First-principles data

cubic yttrium sesquioxide, substitutional Al impurity at the Y site complexed with an O vacancy defect, charge 0, on the Y site with 6 O at 2.25 to 2.33 Å, atom: Y with 5 O at 2.22 to 2.30 Å, 2.3 Å from the defect / r2SCAN ΔSCF (remark: such values missed their lab check, which had only other elements) / Y 3d core-level shift relative to the same site in the perfect crystal: -0.12 eV / Y 3d BE shift referenced to the mean over Y sites in the pristine host: -0.14 eV / initial-state Y 3d binding-energy shift with respect to the corresponding site in the pristine crystal: 0.24 eV / final-state term of the Y 3d CLS (referenced to the equivalent site in the defect-free bulk): -0.36 eV
monoclinic HfO2 in P21/c, W on Hf's site next to Y on Hf's site, charge +1, atom: Y with 7 O at 2.15 to 2.37 Å, part of the defect / HSE06 ΔSCF on r2SCAN geometries (remark: such values missed their lab check, which had only other elements) / ΔEB(Y 3d) relative to Y_Hf (q = -1): 0.64 eV
ordered Hf₀.₅Zr₀.₅O₂ in #7, substitutional Sr impurity at the Hf site complexed with a substitutional Y impurity at the Zr site, polar orthorhombic phase, Hf and Zr in alternate (001) planes, charge -1, atom: Y with 8 O at 2.11 to 3.06 Å, part of the defect / r2SCAN ΔSCF (remark: such values missed their lab check, which had only other elements) / ΔEB(Y 3d) relative to Y_Hf (q = -1): 0.14 eV / initial-state contribution to the Y 3d core-level shift relative to substitutional Y on the Hf site in charge state -1: 0.16 eV / final-state component of the Y 3d CLS (vs. Y_Hf with q = -1): -0.02 eV